{"formula": "bare c(4×4)β-reconstructed AlAs(001) surface", "case": "neutral Sb atom on As's site, 1.28 nm² surface cell", "xc": "HSE06-D3(BJ)//r²SCAN+rVV10", "remark": "r2SCAN+rVV10 missed its lab check", "segregation energy from the eighth atomic layer to the top atomic layer (negative if favourable) [eV]": -1.06, "segregation energy from the eighth atomic layer to the second atomic layer (a fourfold site next to two anions) (negative if favourable) [eV]": -0.49, "segregation energy from the eighth atomic layer to the second atomic layer (a threefold site next to one anion) (negative if favourable) [eV]": -0.57, "ΔE_seg from layer 8 to layer 4 (negative values favour segregation) [eV]": -0.19, "energy of segregation from the 8th to the 6th atomic layer (negative when favoured) [eV]": 0.04}